DFT results

Q: What does r2SCAN meta-GGA give for the (110) surface of SrCa2Zn3 (P4/mmm) (5.2 Å film)?
A: The mean nearest-neighbor separation is 2.992 Å, the distance between the top and bottom atomic planes of the slab is 3.046 Å and the closest atom–atom distance is 2.938 Å.

Task: estimate the DFT (PBEsol) result for a (001) film of MoTa (t_film ≈ 11 Å, surface ∥ parent {110}_cubic, outermost Ta → Nb).
Answer: mean nearest-neighbor separation 2.702 Å, separation of the outermost nuclei along the surface normal 9.172 Å and shortest interatomic distance between a substituted site and the remainder of the film 2.757 Å

Q: What does HSE06 hybrid DFT give for the (100) surface plane of tetragonal Ra2GeO4 (I4/mmm) (10.1 Å thick layer)?
A: The mean nearest-neighbor separation is 2.133 Å, the distance between the top and bottom atomic planes of the slab is 8.225 Å and the closest atom–atom distance is 1.812 Å.

Task: estimate the DFT (PBEsol) result for the (100) surface plane of tetragonal CoIr2Ru (I4/mmm) (3.7 Å thick layer).
Answer: mean nearest-neighbor separation 2.460 Å, distance between the top and bottom atomic planes of the slab 1.792 Å and closest atom–atom distance 2.459 Å

Task: estimate the r2SCAN meta-GGA result for the (100) surface plane of orthorhombic Mo4W2Nb (Fmmm) (4.7 Å thick layer).
Answer: mean nearest-neighbor separation 2.530 Å, distance between the top and bottom atomic planes of the slab 3.105 Å and closest atom–atom distance 2.472 Å

Q: What does DFT (PBEsol) give for a (001) film of WAl (about 11 Å thick, with Si for the outermost Al)?
A: The mean nearest-neighbor separation is 2.632 Å, the separation of the outermost nuclei along the surface normal is 9.025 Å and the shortest interatomic distance between a substituted site and the remainder of the film is 2.594 Å.

Q: What does r2SCAN meta-GGA give for the (0001) surface of Ag3Zn3Al (P63/m) (6.7 Å film)?
A: The mean nearest-neighbor separation is 2.752 Å, the distance between the top and bottom atomic planes of the slab is 4.725 Å and the closest atom–atom distance is 2.722 Å.

Task: estimate the r2SCAN meta-GGA result for the (100) surface of V8Ir (I4/mmm) (8.9 Å film).
Answer: mean nearest-neighbor separation 2.490 Å, distance between the top and bottom atomic planes of the slab 7.462 Å and closest atom–atom distance 2.372 Å

Q: What does r2SCAN meta-GGA give for the (0001) surface plane of hexagonal PdPt3 (P6_3/mmc) (9.3 Å thick layer)?
A: The mean nearest-neighbor separation is 2.733 Å, the distance between the top and bottom atomic planes of the slab is 7.175 Å and the closest atom–atom distance is 2.726 Å.

Q: What does HSE06+D3 give for a sheet of monoclinic PbCa2Br6 (C2/m) (number of layers: 1)?
A: The mean nearest-neighbor separation is 2.929 Å, the separation of the outermost nuclei along the surface normal is 3.266 Å, the lattice parameter a is 4.310 Å and the lattice parameter b is 22.57 Å.

Task: estimate the r2SCAN meta-GGA result for the (110) surface plane of chalcopyrite SnCdSb2 (9.2 Å thick layer).
Answer: mean nearest-neighbor separation 2.800 Å, distance between the top and bottom atomic planes of the slab 7.845 Å and closest atom–atom distance 2.739 Å

Task: estimate the r2SCAN meta-GGA result for the (100) surface plane of monoclinic Bi2AuPtBa (P2_1/m) (10.0 Å thick layer).
Answer: mean nearest-neighbor separation 2.897 Å, distance between the top and bottom atomic planes of the slab 8.235 Å and closest atom–atom distance 2.699 Å

Task: estimate the DFT (PBEsol) result for a (110) film of Zn2TiMg (about 9 Å thick, with aluminum in place of the outermost magnesium).
Answer: mean nearest-neighbor separation 2.690 Å, separation of the outermost nuclei along the surface normal 6.935 Å and shortest interatomic distance between a substituted site and the remainder of the film 2.710 Å

Task: estimate the r2SCAN meta-GGA result for the (010) surface of Ag5BiTe6 (C2/m) (12.4 Å film).
Answer: mean nearest-neighbor separation 2.835 Å, distance between the top and bottom atomic planes of the slab 10.70 Å and closest atom–atom distance 2.797 Å

Task: estimate the r2SCAN meta-GGA result for the (11-20) surface plane of hexagonal AlNiPdHf (P6_3mc) (10.4 Å thick layer).
Answer: mean nearest-neighbor separation 2.507 Å, distance between the top and bottom atomic planes of the slab 8.387 Å and closest atom–atom distance 2.369 Å

Task: estimate the HSE06 hybrid DFT result for the (110) surface plane of tetragonal magnesium boronitride (P4/mmm) (10.9 Å thick layer).
Answer: mean nearest-neighbor separation 1.742 Å, distance between the top and bottom atomic planes of the slab 8.836 Å and closest atom–atom distance 1.338 Å

Task: estimate the r2SCAN meta-GGA result for the (101) surface of Hf2Au2In (P42/mnm) (10.2 Å film).
Answer: mean nearest-neighbor separation 2.780 Å, distance between the top and bottom atomic planes of the slab 8.562 Å and closest atom–atom distance 2.692 Å

Q: What does r2SCAN meta-GGA give for the (010) surface plane of monoclinic Ga2PtY2 (C2/m) (8.5 Å thick layer)?
A: The mean nearest-neighbor separation is 2.685 Å.

Task: estimate the r2SCAN meta-GGA result for the (101) surface of Ti3Pd4 (I4/mmm) (9.6 Å film).
Answer: mean nearest-neighbor separation 2.574 Å, distance between the top and bottom atomic planes of the slab 8.907 Å and closest atom–atom distance 2.495 Å

Q: What does r2SCAN meta-GGA give for the (10-11) surface plane of zeta-V4C3 (12.5 Å thick layer)?
A: The mean nearest-neighbor separation is 1.978 Å, the distance between the top and bottom atomic planes of the slab is 12.03 Å and the closest atom–atom distance is 1.875 Å.

Task: estimate the DFT (PBEsol) result for the (001) surface plane of orthorhombic Bi2LaSb2 (Cmcm) (7.1 Å thick layer).
Answer: mean nearest-neighbor separation 3.149 Å, distance between the top and bottom atomic planes of the slab 4.972 Å and closest atom–atom distance 3.052 Å

Q: What does r2SCAN meta-GGA give for the (010) surface plane of orthorhombic Rh2Ta (Cmmm) (6.0 Å thick layer)?
A: The mean nearest-neighbor separation is 2.676 Å, the distance between the top and bottom atomic planes of the slab is 3.943 Å and the closest atom–atom distance is 2.635 Å.

Q: What does r2SCAN meta-GGA give for the (110) surface of MnAuAg (I4mm) (11.8 Å film)?
A: The mean nearest-neighbor separation is 2.761 Å, the distance between the top and bottom atomic planes of the slab is 9.562 Å and the closest atom–atom distance is 2.740 Å.

Task: estimate the DFT (PBEsol) result for the (100) surface of TbIrSi3 (I4mm) (8.3 Å film).
Answer: mean nearest-neighbor separation 2.462 Å, distance between the top and bottom atomic planes of the slab 6.391 Å and closest atom–atom distance 2.280 Å

Task: estimate the r2SCAN meta-GGA result for the (110) surface plane of monoclinic V2Ga2O7 (C2/m) (9.7 Å thick layer).
Answer: mean nearest-neighbor separation 1.801 Å, distance between the top and bottom atomic planes of the slab 8.998 Å and closest atom–atom distance 1.661 Å

Q: What does r2SCAN meta-GGA give for the (101) surface of NbPd (P4/mmm) (6.9 Å film)?
A: The mean nearest-neighbor separation is 2.757 Å, the distance between the top and bottom atomic planes of the slab is 4.588 Å and the closest atom–atom distance is 2.733 Å.

Q: What does DFT (PBEsol) give for a (001) film of Ni4S (about 10 Å thick, with palladium in place of the outermost nickel)?
A: The mean nearest-neighbor separation is 2.162 Å, the separation of the outermost nuclei along the surface normal is 9.375 Å and the shortest interatomic distance between a substituted site and the remainder of the film is 2.213 Å.

Q: What does r2SCAN meta-GGA give for the (10-10) surface of Pd3Au3Ga2 (P-62m) (18.3 Å film)?
A: The mean nearest-neighbor separation is 2.634 Å, the distance between the top and bottom atomic planes of the slab is 16.79 Å and the closest atom–atom distance is 2.498 Å.

Q: What does r2SCAN meta-GGA give for the (101) surface plane of tetragonal Pd4RhCa5 (P4/mmm) (10.3 Å thick layer)?
A: The mean nearest-neighbor separation is 2.855 Å, the distance between the top and bottom atomic planes of the slab is 10.48 Å and the closest atom–atom distance is 2.725 Å.

Q: What does HSE06+D3 give for a sheet of monoclinic InSb5Te9 (Cm) (number of layers: 1)?
A: The mean nearest-neighbor separation is 2.968 Å, the separation of the outermost nuclei along the surface normal is 7.338 Å, the lattice parameter a is 4.237 Å and the lattice parameter b is 22.04 Å.

Q: What does r2SCAN meta-GGA give for the (11-20) surface of Rh2CoAl (P3m1) (5.4 Å film)?
A: The mean nearest-neighbor separation is 2.438 Å, the distance between the top and bottom atomic planes of the slab is 4.305 Å and the closest atom–atom distance is 2.372 Å.

Q: What does r2SCAN meta-GGA give for the (110) surface plane of orthorhombic AlRu2LaO6 (Pmn2_1) (8.9 Å thick layer)?
A: The mean nearest-neighbor separation is 1.919 Å, the distance between the top and bottom atomic planes of the slab is 9.571 Å and the closest atom–atom distance is 1.748 Å.